First-principles data

Pca2₁ HfO2 with Mg on 3.12% and W on 3.12% of the cation sites, cell relaxed to zero stress, single Hf30MgWO64 SQS, all units switched together via the tetragonal structure / LDA (remark: the same calculation in r2SCAN+rVV10 missed its lab check; the tetragonal structure is no minimum here, so the path may pass by others; real films switch at far lower fields) / intrinsic switching field from the maximum slope of the energy path, forward 17.2 MV/cm / intrinsic coercive field from the maximum slope of the switching path, backward 16.5 MV/cm
polar orthorhombic (Pca21) ZrO2 with La on 6.25% of the cation sites and Nb on 6.25% of the cation sites, (001) film at -2% biaxial strain, one quasi-random Zr28La2Nb2O64 cell, uniform polarization reversal with the polar and spacer layers swapping roles / r2SCAN (remark: the same calculation in r2SCAN+rVV10 missed its lab check; real films switch at far lower fields) / intrinsic switching field from the maximum slope of the energy path, forward 7.4 MV/cm / intrinsic coercive field from the maximum slope of the switching path, backward 8.4 MV/cm
orthorhombic Pca2_1 ZrO2:Mg (3.12% of cation sites) with compensating vacancies on 1.56% and additional uncompensated vacancies on 3.12% of the O sites, cell relaxed to zero stress, single Zr31MgO61 SQS, all units switched together via the tetragonal structure / LDA (remark: the same calculation in r2SCAN+rVV10 missed its lab check; real films switch at far lower fields) / intrinsic switching field from the maximum slope of the energy path, forward 9.9 MV/cm / intrinsic coercive field from the maximum slope of the switching path, backward 7.4 MV/cm
Pca2₁ HfO2 with Ba on 3.12% and Mo on 3.12% of the cation sites, cell relaxed to zero stress, single Hf30BaMoO64 SQS, all units switched together via the tetragonal structure / PBEsol (remark: the same calculation in r2SCAN+rVV10 missed its lab check; real films switch at far lower fields) / intrinsic switching field from the maximum slope of the energy path, forward 12.4 MV/cm / intrinsic coercive field from the maximum slope of the switching path, backward 12.4 MV/cm
polar orthorhombic (Pca21) Hf0.5Zr0.5O2 with Y on 6.25% of the cation sites and Ta on 6.25% of the cation sites, (001) film at -2% biaxial strain, one quasi-random Hf14Zr14Y2Ta2O64 cell, uniform polarization reversal through the tetragonal structure / r2SCAN (remark: the same calculation in r2SCAN+rVV10 missed its lab check; real films switch at far lower fields) / intrinsic switching field from the maximum slope of the energy path, forward 13.6 MV/cm / intrinsic coercive field from the maximum slope of the switching path, backward 13.3 MV/cm
polar orthorhombic Hf0.5Zr0.5O2 (space group 29) with a cation-site Sn fraction of 6.25%, uniform switching through the tetragonal structure, (111) film, ε_biax = -2%, one quasirandom Hf15Zr15Sn2O64 cell / r2SCAN (remark: the same calculation in r2SCAN+rVV10 missed its lab check; real films switch at far lower fields) / intrinsic switching field from the maximum slope of the energy path, forward 10.2 MV/cm / intrinsic coercive field from the maximum slope of the switching path, backward 9.8 MV/cm
wurtzite Zn0.67Mg0.33O:Li (8.33% of cation sites) with compensating O vacancies (4.17% of O sites), 0 GPa, one Zn28Mg16Li4O46 quasirandom supercell, spatially uniform +P to −P switching through P6_3/mmc / r2SCAN+rVV10 (remark: this method missed its lab check; real films switch at far lower fields) / intrinsic switching field from the maximum slope of the energy path, forward 10.0 MV/cm / intrinsic coercive field from the maximum slope of the switching path, backward 8.2 MV/cm
Nd-substituted polar orthorhombic ZrO2 with Nd on 6.25% of cation sites and 1.56% of the O sites vacant to compensate it, (001) thin film, in-plane biaxial strain 0%, one Zr30Nd2O63 quasirandom supercell, homogeneous ferroelectric switching along the polar/spacer layer-exchange path / r2SCAN (remark: the same calculation in r2SCAN+rVV10 missed its lab check; real films switch at far lower fields) / intrinsic switching field from the maximum slope of the energy path, forward 7.9 MV/cm / intrinsic coercive field from the maximum slope of the switching path, backward 2.7 MV/cm
In and Lu co-doped wurtzite AlN (8.33% and 8.33% of cation sites, respectively), 0 GPa, one Al40In4Lu4N48 quasirandom supercell, spatially uniform +P to −P switching through P6_3/mmc / r2SCAN+rVV10 (remark: this method missed its lab check; real films switch at far lower fields) / intrinsic switching field from the maximum slope of the energy path, forward 30.8 MV/cm / intrinsic coercive field from the maximum slope of the switching path, backward 30.0 MV/cm
polar orthorhombic (Pca21) HfO2 with Gd on 6.25% of the cation sites and compensating vacancies on 1.56% of the O sites, (111) film at +3% biaxial strain, one quasi-random Hf30Gd2O63 cell, uniform polarization reversal through the tetragonal structure / LDA (remark: the same calculation in r2SCAN+rVV10 missed its lab check; the tetragonal structure is no minimum here, so the path may pass by others; real films switch at far lower fields) / intrinsic switching field from the maximum slope of the energy path, forward 17.0 MV/cm / intrinsic coercive field from the maximum slope of the switching path, backward 5.6 MV/cm
Ca and Ti co-doped wurtzite AlN (8.33% and 8.33% of cation sites, respectively), Al40Ca4Ti4N48 SQS (one configuration), (0001) film strained biaxially by +3%, homogeneous +P to -P or reverse switching through the layered hexagonal structure / LDA (remark: the same calculation in r2SCAN+rVV10 missed its lab check; real films switch at far lower fields) / intrinsic switching field from the maximum slope of the energy path, forward 15.3 MV/cm / intrinsic coercive field from the maximum slope of the switching path, backward 14.0 MV/cm
polar orthorhombic (Pca21) HfO2 with Sn on 6.25% of the cation sites, (111) film at -2% biaxial strain, one quasi-random Hf30Sn2O64 cell, uniform polarization reversal with oxygen crossing the cation planes, through Pbcm / PBEsol (remark: the same calculation in r2SCAN+rVV10 missed its lab check; real films switch at far lower fields) / intrinsic switching field from the maximum slope of the energy path, forward 19.7 MV/cm / intrinsic coercive field from the maximum slope of the switching path, backward 18.4 MV/cm
polar orthorhombic (Pca21) ZrO2 with Ti on 12.5% of the cation sites, (111) film at 0% biaxial strain, one quasi-random Zr28Ti4O64 cell, uniform polarization reversal with the polar and spacer layers swapping roles / LDA (remark: the same calculation in r2SCAN+rVV10 missed its lab check; real films switch at far lower fields) / intrinsic switching field from the maximum slope of the energy path, forward 10.0 MV/cm / intrinsic coercive field from the maximum slope of the switching path, backward 9.1 MV/cm
ferroelectric Pca21-phase Hf0.75Zr0.25O2 with uncompensated V_O (6.25% of O sites), cell relaxed to zero stress, single Hf24Zr8O60 SQS, all units switched together through Pbcm, oxygen penetrating the cation planes / r2SCAN (remark: the same calculation in r2SCAN+rVV10 missed its lab check; real films switch at far lower fields) / intrinsic switching field from the maximum slope of the energy path, forward 15.6 MV/cm / intrinsic coercive field from the maximum slope of the switching path, backward 14.4 MV/cm
wurtzite AlN with oxygen substituted on 6.25% of anion sites and a compensating cation-vacancy concentration of 2.08% of cation sites, (0001) film at 0% biaxial strain, Al47N45O3 cell, uniform polarization reversal through the layered hexagonal structure / PBEsol (remark: the same calculation in r2SCAN+rVV10 missed its lab check; real films switch at far lower fields) / intrinsic switching field from the maximum slope of the energy path, forward 35.3 MV/cm / intrinsic coercive field from the maximum slope of the switching path, backward 35.3 MV/cm
Pca2₁ ZrO2 with 6.25% V on cation sites and 3.12% N on anion sites, cell relaxed to zero stress, single Zr30V2O62N2 SQS, all units switched together through Pbcm, oxygen penetrating the cation planes / r2SCAN+rVV10 (remark: this method missed its lab check; real films switch at far lower fields) / intrinsic switching field from the maximum slope of the energy path, forward 12.7 MV/cm / intrinsic coercive field from the maximum slope of the switching path, backward 12.7 MV/cm